Calculated properties

## gamma-copper(I) bromide
r2SCAN results
ε(0): 7.3
lab value: static permittivity = 8 (zincblende, at 3 MHz)

## tetragonal Bi2CuO4 (copper bismuth oxide) in P4/ncc, O 1s XPS peak
HSE06 results
binding energy with respect to the top of the valence band: 527.23 eV